[HSE] Al2InGa3PAs5 (No. 146): volume = 23.2 Å³/atom
[MACE-MPA-0 (machine-learned potential)] MgZr4InC2 (No. 187), neutral missing Mg atom (VMg), 32-atom cell, μi = μi(pure element): defect formation energy = 1.56 eV
[optB86b-vdW] SnTe5 (No. 10), (100) slab, 21.9 Å slab: workfunction = 5.27 eV
[r²SCAN] SrRuGa (P4/nmm), (101) surface, 11.3 Å film: mean nearest-neighbor separation = 2.644 Å, film thickness (nucleus to nucleus) = 10.43 Å, closest atom–atom distance = 2.428 Å
[rVV10] W2MoSe2Te4 (No. 187), neutral Se on the Te site (SeTe) (site 1 of 2), 36-atom cell, μi = μi(pure element): defect formation energy = -0.73 eV
[r2SCAN+D3(BJ)-ATM] TaSn3S7Se (No. 156): mean density of states in a window of roughly ±0.4 eV centred on EF = 0.190 states/eV per atom
[MGGAC] Ti2TaGe (No. 123), (110) slab, 4.7 Å slab: mean density of states in a window of roughly ±0.2 eV centred on EF = 1.084 states/eV per atom
[r²SCAN] ZrPdAg (No. 194), neutral Pd on the Zr site (PdZr), 36-atom cell, μi = μi(pure element) (remark: doubtful: the cell's symmetry or starting geometry may have kept it from a lower structure): defect formation energy = 1.05 eV
[r²SCAN] In5N2P3 (No. 8): formation energy per atom = -0.16 eV atom⁻¹
[SCAN+rVV10] SrPtAl2Si (No. 107), (100) slab, 6.3 Å slab (remark: doubtful: it includes the strain energy of another functional's geometry): γ_surf = 1.39 J m⁻²
[HSE] Li2BaTiO4 (No. 121), neutral missing O atom (VO), 32-atom cell, μi = μi(pure element) (remark: doubtful: it includes the strain energy of another functional's geometry): defect formation energy = 6.09 eV
[HSE06+D3] LaHBr2 (P63/mmc), sheet, 2 layers: energy of cleavage = 0.17 J m⁻²